| formula | symmetry | experiment | theory | remark | result |
|---|---|---|---|---|---|
| Lu2SiO8S | I-4m2 | - | r²SCAN | - | calculated direct gap Eg^dir 5.72 eV |
| Co2Ni2Pt5 | C2/m | - | r²SCAN | the magnetic order is undecided | net magnetic moment μ 0.00 μB per atom |
| CdYCsSe3 | Cmcm | - | the study of doping limits (r2SCAN+rVV10, against HSE06's band edges) | - | EF − EV at the p-type doping limit 0.05 eV; n-type doping limit below the CBM 0.76 eV |
| SiSe2 | C2/c | SiSe2 (Ibam): density 3.65 g/cm³ | r2SCAN+D4 | - | mass per unit volume 3.79 g/cm³; E_hull (compound itself excluded from the hull) 26 meV per atom |